Computed values

## a-In–Ga–Zn–O with cation ratio In:Ga:Zn = 3:2:1, In atom (bonded to 6 O; 3.59 Å from the defect) at an O vacancy holding one H (charge +1; as H on metal; the missing O was bonded to 2 In and 1 Ga; nearest metals Ga at 1.8 Å, In at 2.2 Å, In at 2.3 Å, In at 3.6 Å and Ga at 3.7 Å)
LAK on r2SCAN geometries results
remark: such values missed their lab check, which had only other elements; a learned potential made the glass
C_Q (e²qQ/h) of ¹¹⁵In: -206 MHz

## non-crystalline In-Zn oxide of metal composition In:Zn = 2:1, In atom (bonded to 6 O at 2.13 to 2.32 Å), defect-free quenched configuration #6
r2SCAN with semicore states results
remark: such values missed their lab check, which had only other elements; a learned potential made the glass
C_Q (e²qQ/h) of ¹¹⁵In: -179 MHz

## a-In–Ga–Zn–O with cation ratio In:Ga:Zn = 3:1:1, In atom (bonded to 5 O; 2.43 Å from the defect) at interstitial H (charge -1; as a hydroxyl; nearest metals In at 2.4 Å, In at 2.7 Å, In at 2.7 Å, In at 3.0 Å and Ga at 3.2 Å)
HSE06 on r2SCAN geometries results
remark: such values missed their lab check, which had only other elements; a learned potential made the glass; the structure isn't a minimum in HSE06; it may ionize in a larger cell; metals trap two of the electrons, and in HSE06 such forms are almost never as stable as charge +1
C_Q (e²qQ/h) of ¹¹⁵In: -268 MHz

## non-crystalline In-Zn oxide of metal composition In:Zn = 5:1, In atom (bonded to 6 O at 2.12 to 2.23 Å), defect-free quenched configuration #7
LAK on r2SCAN geometries results
remark: such values missed their lab check, which had only other elements; a learned potential made the glass
C_Q (e²qQ/h) of ¹¹⁵In: 156 MHz